Compound & System & Theory & Remark & E$_{up}$ − E$_{down}$ per unit area [J m⁻²] \\
\hline
a shorted capacitor of polar (Pca21) Hf0.5Zr0.5O2 (001) between Ti-ended TiN(111) electrodes & 8 cation planes thick, ordered alloy, rock-salt TiN strained to fit the film, abrupt single-domain model, polarization counted from cubic fluorite, with 1/2 N added for each outermost cation at its top interface & LDA on r2SCAN+rVV10 geometries & not checked against measurements & 0.00 \\